Simulation summary

Within DFT-r2SCAN, Ca1 Ni1 Si3 (I4mm) is found to have a magnetic moment of 0.00 μB per atom.